DFT results

Q: What does r²SCAN+rVV10 give for a neutral Se vacancy defect in monoclinic InSbSe [Pm]?
A: The change of the net moment by a vacancy is 0.00 μB.

Task: estimate the r²SCAN+U result for a neutral Mo vacancy in AlMoO4 [Cmmm].
Answer: change of the net moment by a vacancy 2 μB

Q: What does r²SCAN give for a neutral N vacancy defect in monoclinic Sr$_5$Ge$_2$N$_6$ [C2/c]?
A: The change of the net moment by a vacancy is 1 μB.

Q: What does r²SCAN give for a neutral O vacancy defect in monoclinic Fe$_7$Ti$_3$O$_{15}$ [Cc]?
A: The change of the net moment by a vacancy is 0.04 μB.

Q: What does r²SCAN+rVV10 give for a neutral Cd vacancy in Ba2CdTe3 [Pnma]?
A: The change of the net moment by a vacancy is 0.00 μB.

Task: estimate the r²SCAN result for a neutral Zr vacancy in ZrTe4 [P4/mcc].
Answer: change of the net moment by a vacancy 0.00 μB

Task: estimate the r²SCAN+U result for a neutral O vacancy in Ga2VO4 [Imma].
Answer: change of the net moment by a vacancy 0.00 μB

Task: estimate the r²SCAN+rVV10 result for a neutral Hf vacancy defect in orthorhombic Rb$_2$Ag$_2$HfSe$_4$ [C222].
Answer: change of the net moment by a vacancy 0.00 μB

Q: What does r²SCAN+rVV10 give for a neutral Se vacancy defect in trigonal Bi$_2$Sn$_2$Se$_5$ [P-3m1]?
A: The change of the net moment by a vacancy is 0.00 μB.

Q: What does r²SCAN+rVV10 give for a neutral Ca vacancy defect in tetragonal Ca$_4$Sn$_2$O [I4$_1$/amd]?
A: The change of the net moment by a vacancy is 0.00 μB.

Q: What does r²SCAN+rVV10 give for a neutral Se vacancy defect in defect chalcopyrite HgGa$_2$Se$_4$?
A: The change of the net moment by a vacancy is 0.00 μB.

Task: estimate the r²SCAN+rVV10 result for a neutral Se vacancy defect in monoclinic ZnBe$_2$Se$_3$ [Cc].
Answer: change of the net moment by a vacancy 0.00 μB

Q: What does r²SCAN give for a neutral O vacancy in ZrMoO4 [P2/c]?
A: The change of the net moment by a vacancy is 0.00 μB.

Q: What does r²SCAN+rVV10 give for a neutral O vacancy defect in rhombohedral Tl$_2$BaO$_2$ [R-3m]?
A: The change of the net moment by a vacancy is 0.00 μB.

Q: What does r²SCAN+rVV10 give for a neutral S vacancy defect in spinel CuIn$_5$S$_8$?
A: The change of the net moment by a vacancy is 0.00 μB.

Q: What does r²SCAN give for a neutral Ca vacancy defect in brownmillerite-type Ca$_2$Al$_2$O$_5$ (remark: unsure)?
A: The change of the net moment by a vacancy is 0.00 μB.